We ran DD-PBE0 on HSE06 geometries on the C_O–Ta_Hf complex in monoclinic hafnium oxide (P2₁/c) (charge +2, spin 1/2, on the O site with 3 Hf at a mean 2.08 Å, about C1 symmetry, nucleus: Hf with 6 O at 2.06 to 2.24 Å and 1 C at 2.28 Å, 2.28 Å from the atom with the most spin) and found that its spin density integrated over the atom's Voronoi cell is 0.007 electrons. When Mgᵢ in c-silicon (charge +1, spin 1/2, about Td symmetry, nucleus: Si with 4 Si at 2.36 to 2.43 Å and 1 Mg at 2.78 Å, 2.78 Å from the atom with the most spin, mean of 6 alike) is calculated with r²SCAN on HSE06 geometries (remark: probably depends on the cell's size; sensitive to the k-mesh), the spin density integrated over the atom's Voronoi cell is 0.008 electrons. When the F_O–W_Hf complex in HZO (HfZrO₄) (Pc) (polar orthorhombic phase, Hf and Zr in alternate (001) planes, charge 0, spin 3/2, on the O site with 2 Hf and 1 Zr at a mean 2.11 Å, about C1 symmetry, nucleus: Hf with 7 O at 2.04 to 2.23 Å, 3.33 Å from the atom with the most spin) is calculated with hybrid DFT (HSE06), the spin density integrated over the atom's Voronoi cell is 0.007 electrons and the d contribution to the site's PAW-sphere spin magnetisation is 0.006 electrons. We ran r²SCAN on HSE06 geometries on the Ge_C–N_C complex in diamond (carbon) (charge 0, spin 1/2, about Cs symmetry, nucleus: C with 4 C at 1.54 to 1.55 Å, 2.52 Å from the atom with the most spin, mean of 2 alike) and found that its spin density integrated over the atom's Voronoi cell is 0.010 electrons. When Pd on Si's site in zinc-blende SiGe (F-43m) (an ordered alloy, charge -1, spin 1/2, about C1 symmetry, nucleus: Si with 4 Ge at 2.40 to 2.41 Å, 3.79 Å from the atom with the most spin) is calculated with PBEsol on HSE06 geometries (remark: not the lowest state that a search found; the ground state is unsure; sensitive to the k-mesh), the spin density integrated over the atom's Voronoi cell is 0.028 electrons. When Zr_Ga in zincblende gallium phosphide (charge -1, spin 1, about Td symmetry, nucleus: Ga with 4 P at 2.33 to 2.37 Å, 3.91 Å from the atom with the most spin, mean of 12 alike) is calculated with hybrid DFT (HSE06), the spin density integrated over the atom's Voronoi cell is 0.023 electrons, the spin-up minus spin-down s occupation in the atom's PAW sphere is 0.014 electrons and the site-projected net spin of p character (PAW sphere) is 0.009 electrons. We ran DD-PBE0 on HSE06 geometries on the Cd_In–Cd_In complex in zincblende indium phosphide (F4̄3m) (charge -1, spin 1/2, about C2v symmetry, nucleus: Cd with 4 P at 2.54 to 2.60 Å, part of the defect, 2.6 Å from the atom with the most spin, mean of 2 alike) (remark: probably depends on the cell's size) and found that its spin density integrated over the atom's Voronoi cell is 0.026 electrons. We ran PBEsol on HSE06 geometries on B on Si's site next to Ti on Hf's site in HfSiO4 (I41/amd) (charge 0, spin 1/2, about Cs symmetry, nucleus: Si with 4 O at 1.62 to 1.64 Å, 3.14 Å from the atom with the most spin) (remark: a lower, rearranged state exists) and found that its spin density integrated over the atom's Voronoi cell is -0.001 electrons. We ran r²SCAN on HSE06 geometries on the Si_Zr–Sr_Zr complex in monoclinic zirconia (P2₁/c) (charge -1, spin 1/2, about C1 symmetry, nucleus: Si with 4 O at 1.62 to 1.69 Å, part of the defect, 3.07 Å from the atom with the most spin) (remark: this charge is never the stable one) and found that its spin density integrated over the atom's Voronoi cell is -0.002 electrons. We ran PBEsol on HSE06 geometries on the Ge_Al–Si_Al complex in w-aluminum nitride (charge +1, spin 1/2, about Cs symmetry, nucleus: Si with 4 N at 1.72 to 1.80 Å, part of the defect, 3.22 Å from the atom with the most spin) (remark: this charge is never the stable one) and found that its spin density integrated over the atom's Voronoi cell is 0.025 electrons. We ran r²SCAN on HSE06 geometries on Al on Si's site next to Be on Si's site in 4H-SiC (P63mc) (4H polytype, charge 0, spin 1/2, on the hexagonal site of Si and the quasi-cubic site of Si, about Cs symmetry, nucleus: Si with 4 C at 1.87 to 1.90 Å, 1.87 Å from the atom with the most spin, mean of 2 alike, the higher in isotropic coupling's size of 2 such) (remark: the ground state is unsure; may be spin-contaminated) and found that its spin density integrated over the atom's Voronoi cell is 0.001 electrons. When the Al_Si–Hᵢ complex in zircon (ZrSiO₄) (charge +1, spin 1/2, about C1 symmetry, nucleus: Si with 4 O at 1.62 to 1.63 Å, 3.44 Å from the atom with the most spin) is calculated with PBEsol on HSE06 geometries, the spin density integrated over the atom's Voronoi cell is -0.001 electrons.